Within DFT (PBEsol), LiAgF$_2$ (P4/mmm) is found to have an energy of mixing from AgF and LiF in the Pm-3m structure of 133.3 meV/atom.